DFT results

monoclinic ordered Y2Si1.5Ge0.5O7 (Pm, No. 6) was studied in SOGGA11, where its orientationally averaged electronic relative permittivity ε_r,∞ equals 3.176 and its mean long-wavelength refractive index equals 1.782.
monoclinic BaPd2Sn2 (C2/m, No. 12) (+2.4% strain along [100], no Poisson relaxation) was studied in r2SCAN meta-GGA, where its density of states within about 0.2 eV of the Fermi energy equals 0.517 states/eV per atom, its strain energy equals 3.087 meV atom⁻¹ and its σ_uniaxial (tensile > 0) equals 1.624 GPa.